With BEEF-vdW, we obtain for a neutral Ag-site vacancy (V_Ag) (12-fold site) in Mg5HfAg4 (No. 123) (40-atom cell, chemical potentials of the pure elements) (remark: doubtful: it includes the strain energy of another functional's geometry) a formation energy of 0.86 eV.
With vdW-DF-C09, we obtain for a neutral Hg-site vacancy (V_Hg) (site 2 of 2) in PbCd2Hg2Se5 (No. 1) (30-atom cell, chemical potentials of the pure elements) (remark: doubtful: it includes the strain energy of another functional's geometry) a formation energy of 1.74 eV.
Calculations on neutral antisite Mo on the W sublattice (Mo_W) (site 2 of 2) in TiW2MoAl12 (No. 25) (32-atom cell, chemical potentials of the pure elements) with GGA-PBEsol yield a formation energy of -0.63 eV.
With r²SCAN, we obtain for a neutral Ag-on-Ga antisite (next to 2 Ag and 10 Ga) in AgGa7 (Fm-3m) (32-atom cell, Ga-rich) (remark: doubtful: it includes the strain energy of another functional's geometry) a formation energy of -1.11 eV.
With r²SCAN, we obtain for a neutral Se vacancy in TaNb4Se2S2 (C2/m) (27-atom cell, from the pure elements) a formation energy of 3.35 eV.
Calculations on a neutral Mg interstitial (Mg_i) in MgYSn2 (No. 121) (32-atom cell, chemical potentials of the pure elements) with HSE (remark: doubtful: it includes the strain energy of another functional's geometry) yield a formation energy of 1.09 eV.
Calculations on neutral antisite Pd on the Ag sublattice (Pd_Ag) in CaPd2Ag4 (No. 139) (28-atom cell, chemical potentials of the pure elements) with GGA-PBEsol yield a formation energy of -0.23 eV.
With r²SCAN, we obtain for neutral antisite Se on the Si sublattice (Se_Si) in Ag2HgSiSe2Te2 (No. 5) (32-atom cell, chemical potentials of the pure elements) a formation energy of 2.20 eV.
Calculations on neutral antisite Ta on the Nb sublattice (Ta_Nb) in Ti5Ta2Nb (No. 42) (32-atom cell, chemical potentials of the pure elements) with r2SCAN+SOC (remark: doubtful: it includes the strain energy of another functional's geometry) yield a formation energy of 0.01 eV.
Calculations on neutral antisite Co on the Sn sublattice (Co_Sn) in SnCo3Ge2 (No. 191) (36-atom cell, chemical potentials of the pure elements) with PET-OMat-S (machine-learned potential) yield a formation energy of 2.01 eV.
With HSE, we obtain for a neutral Pd-on-Se antisite in PdBiSe (P213) (24-atom cell, from the pure elements) (remark: doubtful: it includes the strain energy of another functional's geometry) a formation energy of 1.15 eV.
Calculations on a neutral Mo vacancy (site 1 of 3) in NbW6Mo5 (Immm) (24-atom cell, from the pure elements) with r2SCAN+SOC (remark: doubtful: it includes the strain energy of another functional's geometry) yield a formation energy of 4.16 eV.
With GGA-PBEsol, we obtain for neutral antisite Pd on the Mg sublattice (Pd_Mg) in MgPd2As (No. 62) (32-atom cell, chemical potentials of the pure elements) a formation energy of 1.30 eV.
Calculations on a neutral As vacancy (next to 2 Ga and 2 In) in InGa3NAs3 (Pm) (32-atom cell, from the pure elements) with r²SCAN yield a formation energy of 1.64 eV.
With r2SCAN+D3(BJ), we obtain for a neutral O interstitial (O_i) in W2TiVO8 (No. 44) (36-atom cell, chemical potentials of the pure elements) (remark: doubtful: it includes the strain energy of another functional's geometry) a formation energy of -1.05 eV.
Calculations on neutral antisite La on the Co sublattice (La_Co) in LaCoGa6 (No. 123) (32-atom cell, chemical potentials of the pure elements) with r²SCAN yield a formation energy of 3.38 eV.